{"compound": "Ta4CuGa", "space_group": "I422", "system": "neutral Ta vacancy, 24-atom cell, from the pure elements", "method": "r2SCAN", "energy of formation [eV]": 3.79}
{"compound": "CsHg", "space_group": "#2", "system": "point defect Au_Hg (7-fold site), substituted fraction x = 1/16", "method": "HSE06", "ΔE_sub [eV]": -0.01}
{"compound": "Ge₃Si₁₁C₂", "space_group": "#1", "system": "point defect P_C (next to 4 Si), substituted fraction x = 1/4", "method": "PBEsol", "remark": "doubtful: the cell isn't fully relaxed", "DOS within ~0.4 eV of EF [states/eV per atom]": 0.150}
{"compound": "CaPtAl4", "space_group": "Cmcm", "system": "(110) surface, 4.0 Å film", "method": "HSE06", "computed Eg [eV]": 0.00}